DFT results

Ra3GaN3 in Pnma, no. 62 by r2SCAN -> bulk modulus 31 GPa
LuSc5Au6Sb8 in I-4, no. 82 by r2SCAN -> bulk modulus 90 GPa
Ge2SiO6 in P42/mnm, no. 136 by r2SCAN -> bulk modulus 271 GPa
PbBi2S4 in R-3m, no. 166 by r²SCAN+rVV10 -> bulk modulus 39 GPa; vs expt.: PbBi2S4 (galenobismutite, Pnma): bulk modulus 51 GPa (single crystal, third-order Birch-Murnaghan fit to 20.9 GPa, X-ray diffraction under pressure)
PtTe in P63/mmc, no. 194 by r²SCAN+rVV10 -> bulk modulus 135 GPa
Mn2CrO6 in P42/mnm by r²SCAN+U -> bulk modulus 252 GPa
RhSbSe in Pbca, no. 61 by r2SCAN -> bulk modulus 122 GPa
Mg2Mn(CN2)3 in P-3m1, no. 164 by r2SCAN -> bulk modulus 105 GPa
Pt3B2 in R-3c, no. 167 by r2SCAN -> bulk modulus 256 GPa
Rb11Ag3O5 in R3m, no. 160 by r²SCAN+rVV10 -> bulk modulus 23 GPa
LiHf2Ta3P6 in P63/mcm, no. 193 by r2SCAN -> bulk modulus 143 GPa
LiY6Al3Se14 in P3, no. 143 by r²SCAN+rVV10 -> bulk modulus 58 GPa
ScNi2B2C in P4/mmm, no. 123 by r2SCAN -> bulk modulus 214 GPa
ThRu4Sb2As10 in C2/m, no. 12 by r2SCAN -> bulk modulus 131 GPa
Lu3ZrN4 in Pm-3m, no. 221 by r2SCAN -> bulk modulus 208 GPa
ErLuH2O2 in P-4m2, no. 115 by r2SCAN -> bulk modulus 145 GPa
SnTe3 in P4/mmm, no. 123 by r²SCAN+rVV10 -> bulk modulus 50 GPa
MnFe2TiO6 in Pna21 by r²SCAN+U -> bulk modulus 119 GPa
Sc2Ge2SeS4 in P-3m1, no. 164 by r2SCAN -> bulk modulus 32 GPa
Hf3Au4Sn4 in I-42m by r2SCAN -> bulk modulus 107 GPa
TiV2Ni6 in Immm, no. 71 by r2SCAN -> bulk modulus 211 GPa
Cs2TlNd3Te6 in C2/m, no. 12 by r²SCAN+rVV10 -> bulk modulus 31 GPa
VRu3 in Pm-3m, no. 221 by PBEsol -> bulk modulus 307 GPa
BaY2Be2As4 in R-3m, no. 166 by r²SCAN+rVV10 -> bulk modulus 68 GPa